First-principles data

Calculations on tetragonal CaMn$_2$P$_2$ [I4/mmm] ((110)-layered antiferromagnetic order) with r2SCAN (remark: doubtful: it includes the strain energy of another functional's geometry) yield an E − E$_{FM}$ (FM-initialized reference) of -83.79 meV per Mn atom.
Calculations on MnSnS4 [P2/m] (no spin) with BEEF-vdW (remark: doubtful: it includes the strain energy of another functional's geometry) yield an E − E$_{FM}$ (FM-initialized reference) of 1231 meV per Mn atom.